DFT results

| Crystal | Space group | System | Theory | Remark | Result |
|---|---|---|---|---|---|
| In2Rh3Hf | Cmmm, No. 65 | - | DFT (PBEsol) | - | DOS within ~0.4 eV of EF 0.472 states/eV per atom |
| Ba5In2Sn | Fmmm | Si substituting for Sn, 1 in 4 | hybrid DFT (HSE06) | - | substitution energy E_sub 1.21 eV |
| monoclinic zirconia | - | substitutional Cd impurity at the Zr site, sublattice concentration 1/8 | optB86b-vdW | - | total spin moment per cell 2 Bohr magnetons; maximum spin magnetic moment on a single atom 0.362 Bohr magnetons |
| ordered Ge0.5Si5.5C | Cm, No. 8 | substitutional N impurity at the C site (site 1 of 2), sublattice concentration 1/6 | DFT (r2SCAN) | - | a 15.77 angstrom; lattice constant b 3.665 angstrom; c-axis lattice parameter 8.935 angstrom; avg. dopant–NN distance (4 neighbors) 2.112 angstrom; volume change per atom 0.025 % |
| BaPo | Fm-3m | (110) surface, 12.5 Å film | DFT (r2SCAN) | - | surface energy per unit area 0.53 J m⁻² |
| YFrO2 | P6_3/mmc, No. 194 | substitutional N impurity at the O site, sublattice concentration 1/16 | DFT (r2SCAN) | - | substitution energy E_sub 5.46 eV |
| IrWO4 | Cmmm, No. 65 | - | DFT (PBEsol) | - | ΔEf -1.43 eV atom⁻¹ |
| modified spinel magnesium orthosilicate | - | substitutional Nb impurity at the Si site, sublattice concentration 1/4 | hybrid DFT (HSE06) | - | a 5.786 angstrom; lattice constant b 11.75 angstrom; c-axis lattice parameter 8.275 angstrom; avg. dopant–NN distance (4 neighbors) 1.916 angstrom; volume change per atom 4.722 % |
| CoPTe | P213 | (001) surface, 11.5 Å film | r2SCAN+rVV10 | doubtful: it includes the strain energy of another functional's geometry | surface energy per unit area 1.13 J m⁻² |
| Cu4Au | Immm, No. 71 | - | hybrid DFT (HSE06) | - | computed VBM–CBM gap 0.00 eV |
| In3AlAsSb3 | P3m1 | - | r2SCAN+SOC | - | DOS within ~0.4 eV of EF 0.043 states/eV per atom |
| Ta6CN2 | P-3m1, No. 164 | neutral antisite C on the N sublattice, 36-atom simulation cell, with respect to the elemental phases | SCAN+rVV10 | doubtful: it includes the strain energy of another functional's geometry | formation enthalpy 0.50 eV |